Computed values

L21 AlFeCo₂, (001) biaxial strain, ε = -1%
functional: DFT-PBEsol
lowest zone-center optical phonon frequency (negative if imaginary): 249.3 cm^-1

tetragonal TaIrO₄ (I4₁md)
functional: DFT-PBEsol
remark: without LO-TO splitting
top zone-centre optical mode: 848 cm^-1

monoclinic Pt₄InHf₅ (C2/m)
functional: DFT-r2SCAN
density of electronic states g(E) within roughly 0.4 eV on either side of the Fermi level: 0.660 states/eV per atom
Hill shear modulus: 38.60 GPa
Young's modulus (Voigt–Reuss–Hill average): 106.0 GPa
highest Γ-point phonon frequency of the simulation cell: 170.6 cm^-1
ΔH_mix relative to Hf₃Pt₂ (P3̄m1) and In₃Pt₂ (P3̄m1): -87.11 meV per atom
Hill-averaged Poisson ratio: 0.373

tetragonal RuNb₂ (I4/mcm)
functional: DFT (LDA)
mean atomic volume: 16 Å³ per atom

tetragonal Cu₃Si (P4/mmm), same cell size and shape as Ru₃Si
functional: DFT-PBEsol
average nearest-neighbor distance ⟨dNN⟩: 2.571 angstrom
Cu-site bond distance averaged over the first neighbor shell: 2.681 angstrom

Rh2CuGe (Fm-3m)
functional: rMS-RPBEl
mean atomic volume: 13 Å³ per atom

tetragonal SnTa₂Mg (P4/mmm), same cell size and shape as MgZr₂Sn
functional: DFT-r2SCAN
average nearest-neighbor distance ⟨dNN⟩: 3.102 angstrom
avg. NN distance at the Ta site (12 neighbors): 3.133 angstrom

hexagonal LuNaO₂ (P6₃/mmc), -1% strain applied along the [11̄00] axis
functional: DFT-PBEsol
remark: without LO-TO splitting
top zone-centre optical mode: 509 cm^-1

alpha-Ti (P63/mmc), +1.5% biaxial strain in the (10-10) plane, other dimensions held
functional: DFT-HSE06
calculated Eg: 0.0 eV
experiment: unstrained Ti (P63/mmc): band gap = 0 eV (a metal, no gap)

orthorhombic OsB₂ (Pmmn), (001) biaxial strain, ε = +2%
functional: rev-vdW-DF2
density of electronic states g(E) within roughly 0.2 eV on either side of the Fermi level: 0.216 states/eV per atom

ZrSnTe4 (P2/m)
functional: rVV10
E_form: -0.4 eV atom⁻¹

rhombohedral Zn₅Cd₂S₇ (R3m)
functional: DFT-PBEsol
calculated Eg (direct): 1.415 eV

trigonal InScN₂ (P3m1), under 4 GPa
functional: DFT-r2SCAN
volumetric strain: -2.747 %

trigonal Sr₂BaAs₂ (P3̄m1)
functional: DFT-PBEsol
incompressibility: 30 GPa

monoclinic YCs₂SbTe₄ (P2/m)
functional: DFT-PBEsol
remark: doubtful
conduction-band effective mass: 0.25 m_0

cubic Na₂KSb (Fm3̄m), biaxially strained by +1.6% in the (001) plane, cell otherwise fixed
functional: HSE06@PBE
calculated Eg (direct): 1.286 eV
experiment: Na2KSb (cubic, Fm-3m): band gap = 1.0 eV (p-type photocathode)

cooperite (PtS), (110) biaxial strain, ε = -2.4%
functional: DFT-HSE06
strain along the (110) plane normal: 3.945 %

RuO2 (P42/mnm), +1.5% uniaxial strain along [100], other dimensions held
functional: DFT-PBEsol
total EPC strength λ: 1.083
electron MFP at 300 K: 4.245 nm

tetragonal Zn₄Pd₃Ir (P4/mmm)
functional: DFT-r2SCAN
phonon-induced electrical resistivity parallel to the basal plane at 300 K: 5.895 uOhm cm
ρph(300 K) along c: 8.014 uOhm cm
total EPC strength λ: 0.179
electron MFP at 300 K: 25.82 nm

chalcopyrite InLiS₂
functional: DFT-PBEsol
E_form: -1.0 eV atom⁻¹

monoclinic Ti₄PAsBiSb (P2/m)
functional: DFT-r2SCAN
distance from phosphorus to the closest atom in its first coordination shell: 2.391 angstrom
d_max from P to its first coordination shell: 2.430 angstrom

tetragonal NiRh₂YB (P4/mmm), +2% [100] uniaxial strain, lateral dimensions fixed
functional: DFT-r2SCAN
remark: without LO-TO splitting
top zone-centre optical mode: 522 cm^-1

tetragonal Au₅ZrSb (P4/mmm)
functional: DFT-PBEsol
incompressibility: 121 GPa

LaYCu2S4 (P-3m1), -0.75% biaxial strain in the (11-20) plane
functional: optB88-vdW
strain energy per atom: 1.042 meV per atom
mean in-plane normal stress in the tension-positive convention: -0.792 GPa